First-principles data

fluorinated wurtzite ZnO(10-10) (F coverage 11.9 nm⁻²), surface Zn atom (bonded to O and 2 F, and to O of the adsorbate; 0.3 Å below the adsorbate-free surface's top heavy atom) beside intact adsorbed hexafluoroacetylacetone (enol), adsorbed at an areal density of 0.75/nm² by HSE06 ΔSCF on r2SCAN+rVV10 geometries (remark: its lab check passed, but had no case like this; the surface is metastable, as it has a lower form; at best metastable, as a reacted form is lower; a bond of the surface opens) => ΔEB(Zn 2p3/2) relative to the substrate line 0.71 eV